| Formula | Symmetry | Theory | d$_{min}$(Zn–first shell) [angstrom] | Maximum first-shell bond length around zinc [angstrom] |
|---|---|---|---|---|
| Cs$_2$CaZn$_2$S$_4$ | C2/m, monoclinic | HSE06 hybrid DFT | 2.286 | 2.443 |
| AgCuZn$_4$ | C2/m, monoclinic | r2SCAN meta-GGA | 2.586 | 3.058 |
| Y$_4$ZnPdAu$_2$Al$_8$ | Cm, monoclinic | r2SCAN meta-GGA | 2.712 | 3.070 |